Formula	Theory	Remark	Result
amorphous Te$_{55}$Sb$_{32}$Si$_{13}$	r2SCAN with HSE06's shift	a learned potential made the glass	n at 1550 nm 4.064
Ga₂₃.₉Ge₅.₉W₄.₄Mg₂.₆O₆₃.₃ glass	r2SCAN with HSE06's shift	a learned potential made the glass	theoretical Tauc bandgap Eg 4.23 eV; n at 633 nm 1.852
GeAsSeS glass (atomic ratio Ge:As:Se:S = 5:24:66:5)	r2SCAN with HSE06's shift	a learned potential made the glass; this method failed a lab check: Tauc gap, between like materials	theoretical Tauc bandgap Eg 1.64 eV
Hf₁₇.₂Al₁₄.₆La₄.₈O₆₃.₄ glass	DFT-r2SCAN	a learned potential made the glass	static dielectric constant 15.2
Sn₁₈.₅Al₁₀.₉Ga₆.₉O₆₃.₇ glass	r2SCAN+rVV10	a learned potential made the glass	dens. 5.564 g/cm^3; E-modulus 143 GPa; ⟨CN_cation⟩ 5.34; average bond distance 1.974 Å; formation energy -2.18 eV per atom
amorphous Ta77Ti16Nb7 oxide	DFT-r2SCAN	a learned potential made the glass	static dielectric constant 20.7
amorphous Si62Al38 oxynitride with 57% N	r2SCAN with HSE06's shift	a learned potential made the glass	theoretical Tauc bandgap Eg 4.99 eV; n at 633 nm 1.853
SiSe glass (atomic ratio Si:Se = 9:91)	r2SCAN with HSE06's shift	a learned potential made the glass	n at 1550 nm 2.553